Simulation summary

According to r2SCAN meta-GGA, substitutional Ga on the Si site (GaSi) (site 1 of 3) in GeSi₃Ti₂ (space group C222) (16.7% Ga) has a lattice parameter along the a axis of 4.874 Å, a lattice constant b of 8.657 Å, a c-axis lattice parameter of 8.380 Å, a mean dopant–neighbour distance over the 10 closest atoms of 2.713 Å and a relative change in mean atomic volume of 1.970 %.
At the GGA-PBEsol level, L10 NiFe (space group P4/mmm) shows a lattice parameter along the a axis of 2.466 Å, a c-axis lattice parameter of 3.534 Å, a crystal density of 8.849 g/cm³, a mean nearest-neighbor separation of 2.466 Å and a minimum atomic pair distance r_min of 2.466 Å. Experiment gives NiFe (P4/mmm) a = 2.533, c = 3.582 Å (tetrataenite, X-ray diffraction). Experiment gives NiFe (tetrataenite, P4/mmm) a density of 8.275 g/cm³ (calculated from cell).
According to PBE+D3(BJ), SSeTi (space group R3m) has a lattice parameter along the a axis of 3.374 Å, a c-axis lattice parameter of 17.78 Å, a crystal density of 4.516 g/cm³, a mean nearest-neighbor separation of 2.465 Å and a mean interlayer spacing ⟨d⟩ of 5.927 Å.
At the PBE+D3(BJ) level, SeTeZr (space group P3m1) shows a lattice parameter along the a axis of 3.800 Å, a c-axis lattice parameter of 6.345 Å, a crystal density of 6.230 g/cm³, a mean nearest-neighbor separation of 2.750 Å and a mean interlayer spacing ⟨d⟩ of 6.345 Å.